Sc2MnNi9 (P4/mmm) was studied in r2SCAN, where its magnetic moment per atom equals 0.56 μB per atom.
Ac6SbO12 (R-3, no. 148) was studied in r2SCAN, where its magnetic moment per atom equals 0.05 μB per atom.
Within r2SCAN+U+rVV10, CsK2MnCl5 (I4/mcm, no. 140) is found to have a magnetic moment per atom of 0.00 μB per atom.
CaLa3 (P4/mmm) was studied in r2SCAN, where its magnetic moment per atom equals 0.00 μB per atom.
Within r2SCAN, VPd8Al2 (C2/m, no. 12) is found to have a magnetic moment per atom of 0.00 μB per atom.
Within r2SCAN, Nb2Fe3Si (P63/mmc) is found to have a magnetic moment per atom of 0.00 μB per atom.
Within r2SCAN, Cr2Ni5Ir (Pbam, no. 55) is found to have a magnetic moment per atom of 0.43 μB per atom.
Within r2SCAN+rVV10, Rb2VBrCl6 (C2, no. 5) is found to have a magnetic moment per atom of 0.00 μB per atom.
CuFe2F8·2H2O (C2/c, no. 15) was studied in r2SCAN+U, where its magnetic moment per atom equals 0.00 μB per atom.
Within r2SCAN+U, BaCaVF7 (P21/c) is found to have a magnetic moment per atom of 0.20 μB per atom.
Within r2SCAN+rVV10, Tl2CuCdCl6 (I4/m) is found to have a magnetic moment per atom of 0.00 μB per atom.
Within r2SCAN, Ca2RuOsO6 (P21/m) is found to have a magnetic moment per atom of 0.40 μB per atom.
Gd5Tc2O12 (C2/m, no. 12) was studied in r2SCAN, where its magnetic moment per atom equals 0.00 μB per atom.
K2NpMoO6 (I4/mmm, no. 139) was studied in r2SCAN+U, where its magnetic moment per atom equals 0.00 μB per atom.
FeSbO2F2 (C2/c, no. 15) was studied in r2SCAN+U, where its magnetic moment per atom equals 0.00 μB per atom.
Pb2BiIrO8 (Cmmm, no. 65) was studied in r2SCAN, where its magnetic moment per atom equals 0.00 μB per atom.
Within r2SCAN, LaY3Mn4Si4 (P4mm, no. 99) is found to have a magnetic moment per atom of 0.00 μB per atom.
Within r2SCAN+U, Li2CoO3 (C2/m, no. 12) is found to have a magnetic moment per atom of 0.00 μB per atom.
Li2TlMnCl6 (P-1, no. 2) was studied in r2SCAN+U+rVV10, where its magnetic moment per atom equals 0.40 μB per atom.
Within r2SCAN, TaMnNi6 (P4/mmm, no. 123) is found to have a magnetic moment per atom of 0.61 μB per atom.
Within r2SCAN+rVV10, GaCr3Te6 (P3m1, no. 156) is found to have a magnetic moment per atom of 0.89 μB per atom.
LaFe12O19 (P63/mmc) was studied in r2SCAN+U, where its magnetic moment per atom equals 0.59 μB per atom.
Ag2PuF6 (Immm, no. 71) was studied in r2SCAN+U, where its magnetic moment per atom equals 0.44 μB per atom.
RaPu(PO4)2 (C2/c, no. 15) was studied in r2SCAN+U, where its magnetic moment per atom equals 0.33 μB per atom.